Simulation summary

[PBEsol] Ta₂NbFe₉ (R-3m, no. 166), neutral tantalum-site vacancy, vs. pure elements, 36 atoms/cell: defect formation energy = 4.2 eV
[r2SCAN] (10-10)-oriented Zr₃Pt₂AuAl₃ surface (P-62m, no. 189), 5.9 Å thick: electronic density of states near the Fermi level (within about 0.2 eV) = 0.591 states/eV per atom
[PBEsol] PbSn₃Te₃Se (Amm2, no. 38): cell volume per atom = 30 Å³ per atom
[HSE06] B3 ZnO, tantalum substitutional on zinc, on 1 of 16 sublattice sites: theoretical widest gap in the density of states around E_F = 1.834 eV, theoretical energy of the lowest unoccupied state relative to the highest occupied state = 0.000 eV; vs lab value: undoped ZnO (zinc blende, F-43m): band gap = 3.27 eV
[HSE06] VMo₄Ir₅ (P4/mmm, no. 123): electronic density of states near the Fermi level (within about 0.2 eV) = 0.477 states/eV per atom
[MACE-MPA-0 (machine-learned potential)] NaAgGa2Se4 (I-4) (remark: doubtful: the cell and its end members may not have kept one structure): AgGaSe₂–NaGaSe₂ mixing energy (I-42d endmembers as reference) = 10.61 meV/atom
[EAM (force field)] Au₄Ag (C2/m, no. 12) (remark: doubtful; without LO-TO splitting): highest Γ-point phonon frequency = 141 1/cm
[PBEsol+D3(BJ)] CaCdC₄N₄S₄ (C2, no. 5): cell volume per atom = 18 Å³ per atom
[PBE0] h-WO₃ (P6₃/mcm, no. 193), nitrogen substitutional on oxygen (next to 1 W), on 1 of 18 sublattice sites: theoretical widest gap in the density of states around E_F = 2.132 eV, theoretical energy of the lowest unoccupied state relative to the highest occupied state = 2.132 eV, cell spin magnetic moment = 1 Bohr magnetons, largest local spin magnetic moment μ_spin = 0.628 Bohr magnetons; vs lab value: undoped WO3 (P21/c): band gap = 2.6 eV
[OFR2] Ti₃B₄ (Immm, no. 71), bromine substitutional on boron (3-fold site), 5% Br-doped: electronic density of states near the Fermi level (within about 0.4 eV) = 0.317 states/eV per atom
[PBEsol] (100)-oriented Y₄CS₃ surface (I4/mmm, no. 139), 5.4 Å thick: workfunction = 2.7 eV
[HISS] (100)-oriented CsBi₂F₇ surface (Cmmm, no. 65), 14.5 Å thick: ionization potential = 7.8 eV